Simulation summary

When AlLa2SbTe6 (Cm) is calculated with HSE06+D3(BJ), the calculated smallest valence-to-conduction band gap at the same k-point is 1.178 eV and the orientationally averaged effective hole mass (harmonic average) is 0.418 m_0.